Calculated properties

We ran MACE-MPA-0 (machine-learned potential) on the (100) surface of TiPd3 (space group I4/mmm) (7.7 Å film) and found that its surface energy per unit area is 1.74 J/m2.

We ran PBEsol on the (110) surface of Hf2TiRh3 (space group P4/mmm) (8.7 Å film) and found that its surface energy per unit area is 1.86 J/m2.

When the (11$\bar{2}$0) facet of Hf$_2$PSe (space group R3m) (7.2 Å film) is calculated with LDA (remark: doubtful: it includes the strain energy of another functional's geometry), the surface energy per unit area is 1.56 J/m2.

We ran SevenNet-0 (machine-learned potential) on the (1 1 0) facet of Zn$_2$CdS$_3$ (space group Cmc2$_1$) (11.7 Å film) and found that its surface energy per unit area is 0.39 J/m2.

We ran r2SCAN on the (0 1 0) facet of BaPd$_2$SnSb (space group P2$_1$/m) (9.3 Å film) and found that its surface energy per unit area is 0.77 J/m2.

When the (1 1 0) facet of BaSrIn (space group F$\bar{4}$3m) (11.5 Å film) is calculated with HSE06 (remark: doubtful: it includes the strain energy of another functional's geometry), the surface energy per unit area is 0.40 J/m2.

We ran HSE06 on the (1 0 1) facet of Ti$_4$Ru$_5$Al (space group P4/mmm) (11.9 Å film) (remark: doubtful: it includes the strain energy of another functional's geometry) and found that its surface energy per unit area is 3.22 J/m2.

We ran r2SCAN on the (10$\bar{1}$0) facet of KRhSe$_2$ (space group P$\bar{3}$m1) (9.9 Å film) and found that its surface energy per unit area is 0.52 J/m2.

We ran PET-OMat-S (machine-learned potential) on the (1 1 0) facet of Co$_3$Zn (space group P4/mmm) (7.1 Å film) and found that its surface energy per unit area is 2.05 J/m2.

We ran PET-OMAD-S (machine-learned potential) on the (1 1 0) facet of LaYAgCu (space group F$\bar{4}$3m) (10.2 Å film) and found that its surface energy per unit area is 0.79 J/m2.

When the (0 0 1) facet of vanadium monoboride (space group Pnma) (6.4 Å film) is calculated with PET-OMat-S (machine-learned potential), the surface energy per unit area is 3.81 J/m2.

When the (100) surface of URu2Si2 (space group I4/mmm) (6.2 Å film) is calculated with r2SCAN (remark: not the ground state), the surface energy per unit area is 2.38 J/m2.

We ran PET-MAD-S 1.6 (machine-learned potential) on the (1 1 0) facet of Ti$_2$NbRh$_3$ (space group P4/mmm) (6.2 Å film) and found that its surface energy per unit area is 2.17 J/m2.

We ran optB88-vdW on the (1 1 0) facet of Mg$_8$La (space group I4/mmm) (13.6 Å film) (remark: doubtful: it includes the strain energy of another functional's geometry) and found that its surface energy per unit area is 0.68 J/m2.

When the (1 1 0) facet of VWGeSi$_3$ (space group P4mm) (11.3 Å film) is calculated with rMS-RPBEl (remark: doubtful: it includes the strain energy of another functional's geometry), the surface energy per unit area is 2.24 J/m2.

We ran PBEsol on the (010) surface of YMoN3 (space group P21/m) (3.6 Å film) and found that its surface energy per unit area is 1.09 J/m2.